Within r²SCAN+rVV10 with HSE06 band edges, Cmcm BaPdS2(110) on Pm-3m BaSnO3(110) is found to have a valence band offset E_v(BaPdS₂) − E_v(BaSnO₃) of 2.50 eV and a conduction band offset E_c(BaPdS₂) − E_c(BaSnO₃) of 1.12 eV. Within r²SCAN+rVV10, 2L-FeO(OH) is found to have a work of adhesion (W_ad) of 0.934 J/m2, a shear stiffness of 87.3 GPa/nm and a spacing between the closest atomic planes of the two layers of 0.437 Å. Within r²SCAN+rVV10, the trigonal La₂O₃(0001)/tetragonal MnF₂(100) interface is found to have an ideal work of separation (W_sep) of 1.04 J/m2, a shortest interatomic distance across the interface of 2.01 Å and an interfacial dipole of -1.54 eV. Within r²SCAN+rVV10, SrSc₄Pt₅ (P4/mmm, #123) is found to have a compression modulus of 125 GPa.